Simulation summary

1. (100)-oriented sphalerite-type cadmium(II) telluride surface: r2SCAN meta-GGA surface formation energy 0.3 J/m^2
2. Zr2TiN (space group P63/mmc): r2SCAN meta-GGA density 6.03 g/cm3, E_compound − E_competing phases 157 meV per atom, cohesive energy 6.12 eV atom⁻¹, DOS at the Fermi level 0.74 per eV per atom
3. ZrHf2InN2 (space group No. 194): r2SCAN meta-GGA atomic volume 15 Å³ per atom
4. Al3InN4 (space group No. 8): PBEsol, with HSE06's band energies acoustic phonon contribution to electron resistivity (to the nearest 5%) 30 %, electron transport relaxation time τe 120 fs, electron mobility along the highest-mobility axis (full matrix elements) 840 cm²/Vs, magnitude of the Seebeck coefficient at an electron concentration of 10¹⁸ cm⁻³ in that model 290 uV/K, conduction-band density-of-states mass from the HSE06 band structure 0.27 m0, electron weighted mobility μw (mobility × DOS mass^(3/2)) 110 cm²/Vs
5. InNi2Nd2 (space group No. 127): r2SCAN+rVV10 (remark: 4f levels left out) calculated electronic band gap 0.0 eV
6. Co2ZrSi2 (space group No. 139): GGA-PBEsol atomic volume 13 Å³ per atom
7. Cr3FeMn2O8 (space group No. 166), temperature: 300, mass of: Mn, mass: 75.0: Boltzmann equation in r2SCAN+U, with Mn's mass set to 75 average phonon linewidth-to-frequency ratio at 300 K from the r2SCAN+U Boltzmann transport equation with the mass of one element modified 0.81 %, coherence fraction κC/κL at 300 K (r2SCAN+U, BTE, one element's mass changed) 1.29 %, relative contribution of four-phonon processes to the scattering of heat-carrying modes at 300 K, from the r²SCAN+U Boltzmann transport equation with the atomic mass of one element modified 4.7 %, mean free path above which phonons carry half of the heat at 300 K (Boltzmann transport equation, r²SCAN+U, altered mass for one element) 146.8 nm
8. Ag2S3 (space group No. 43): HSEsol, of the electrons alone, at long wavelengths birefringence Δn 0.458, refr. index 2.395